{"compound": "Ru(EtCp)(dmpd) adsorbed on Ru(10-15) precovered with 11.8 H per nm²", "system": "1.69 nm² cell, dmpd: 2,4-dimethylpentadienyl", "method": "rev-vdW-DF2", "shortest bond from adsorbate Ru to surface Ru [Å]": 2.73, "shortest bond from adsorbate C to surface Ru [Å]": 2.15, "longest C-C bond length within the adsorbate [Å]": 1.53, "longest Ru-C bond length within the adsorbate [Å]": 2.31}